Simulation summary

With B1WC, we obtain for Fr4ZnSb2 (space group R-3m) a calculated minimum direct band gap of 1.561 eV. With PET-OMat-S (machine-learned potential), we obtain for TiSi₅C₆ (space group P3m1, trigonal) a formation energy per atom of -0.20 eV per atom.